Calculations on a sheet of V2MoS6 (on the lattice of W2MoS6) with PBEsol yield a calculated band gap of 0.00 eV.
Calculations on In2Ga3AlN6 (space group Cm) (+2.4% biaxial strain in the (100) plane) with MACE-MPA-0+D3(BJ) (machine-learned potential) yield an energy relative to the unstrained cell of 11.59 meV/atom and a mean in-plane stress, positive in tension of 5.949 GPa.
With PBEsol, we obtain for cupric selenate (space group Cmcm) (+0.75% uniaxial strain parallel to [100]) a net moment of 0.17 μB/atom.
Calculations on rhombohedral BiFeO3 (space group R3c) (+2.25% biaxial strain in the (0001) plane, other dimensions held) with r²SCAN (remark: doubtful) yield a hole mass (harmonic mean over directions) of 1.530 m_e.
With PBE, we obtain for fluorite-type strontium dichloride ((001) plane strained biaxially by -2%) (remark: without LO-TO splitting) a top optical phonon of 186 cm-1.
With PBE, we obtain for Mg<sub>3</sub>N<sub>8</sub>W<sub>2</sub>Zn<sub>3</sub> (space group Pm) (+3% (001) biaxial strain, out-of-plane dimension fixed) a calculated band gap of 2.72 eV.
With PBE+D3(BJ), we obtain for Hf<sub>2</sub>SSe<sub>3</sub> (space group P3m1) (remark: doubtful: the gap is so narrow that the bands may be inverted) a mean electron mass of 0.42 m_e.
With PBE, we obtain for W4MoCAs4 (space group P3m1) (-0.75% biaxial strain in the (11-20) plane) a density of states within about 0.2 eV of the Fermi level of 0.472 states/eV per atom, an energy relative to the unstrained cell of 2.041 meV/atom and a mean in-plane stress, positive in tension of -3.175 GPa.
Calculations on Au2CuCl3 (space group P-3m1) with PBEsol yield a density of 8.590 g/cm³, a mean distance to the nearest neighbour of 2.592 Å, a lattice constant a of 3.395 Å, a lattice constant c of 10.92 Å and a mean distance from the Au site to its 6 nearest neighbours of 2.800 Å.
Calculations on C<sub>2</sub>Nb<sub>2</sub>TaV (space group Cm) (+1.2% uniaxial strain parallel to [100]) with MACE-MPA-0 (machine-learned potential) yield an energy relative to the unstrained cell of 0.904 meV/atom and a uniaxial stress, positive in tension of 1.923 GPa.
Calculations on a freestanding sheet of moly disulfide (-2% equibiaxial in-plane strain) with r²SCAN yield a calculated band gap of 0.00 eV.
Calculations on CdF<sub>8</sub>Mg<sub>3</sub> (space group Pmmm) with PBEsol yield a lowest optical phonon at the zone centre (negative if imaginary) of 41.60 cm⁻¹.